First-principles data

Task: estimate the HSE06-D3(BJ)//r2SCAN+rVV10 result for the etch step (*N)2(*NH)SiCl + HF(g) + HF(g) → (*N)2SiClF + *NH2 + HF(g) (HF breaking the Si-N back bond (to *NH), with a second HF as the proton's relay) on (0001) surface of β-Si$_{3}$N$_{4}$ terminated by Cl (6.0 nm⁻²) and NH (6.0 nm⁻²) (periodic slab with a lateral area of 1.50 nm²) (remark: not checked against measurements).
Answer: energy of co-adsorption of both molecules prior to reaction (exothermic negative) -0.49 eV

Task: estimate the HSE06-D3(BJ)//r2SCAN+rVV10 with a ωB97M-V cluster correction result for the etch step (*O)3SiF + HF(g) + NH3(g) → (*O)2SiF2 + *OH + NH3(g) (HF breaking the Si-O back bond, with NH3 as the proton's relay) on amorphous SiO$_{2}$ terminated with free OH groups at 1.4 per nm² (at the silicon atom that originally has one 1.58 Å Si-F bond and 1.62, 1.64 and 1.66 Å Si-O bonds, losing the 1.66 Å bond, 1.45 nm² per cell) (remark: not checked against measurements; one patch of a glass that a learned potential made; one site of one small amorphous model; the surface is metastable, as it has a lower form).
Answer: energy of co-adsorption of both molecules prior to reaction (exothermic negative) -1.18 eV and energy of the adsorbed products relative to the separated reactants -2.43 eV